Computed values

## BaSrAuGa [R3m], on the lattice of BaSrIrGa
r2SCAN+rVV10 results
N(E) within ~0.2 eV of EF: 0.848 states/eV per atom
mean Fermi speed: 3.027 10⁵ m/s